First-principles data

Pb$_{4}$GeTe$_{5}$ in No. 166 / r2SCAN+rVV10 / magnetic moment: 0.00 μB/atom
KCuO2 in Cmcm / r2SCAN+U / magnetic moment: 0.00 μB/atom
Cu$_{2}$PdBr$_{4}$ in No. 12 / r2SCAN+rVV10 / magnetic moment: 0.00 μB/atom
LaMg$_{3}$P$_{3}$ in No. 162 / r2SCAN / magnetic moment: 0.00 μB/atom
La3Pt2Sn3 in Cmcm / r2SCAN / magnetic moment: 0.08 μB/atom
Sr$_{2}$NiMnO$_{6}$ in No. 225 / r2SCAN / magnetic moment: 0.38 μB/atom
V$_{3}$AsN in No. 63 / r2SCAN / magnetic moment: 0.00 μB/atom
PbFCl-type CaIF / vdW-DF-cx / magnetic moment: 0.00 μB/atom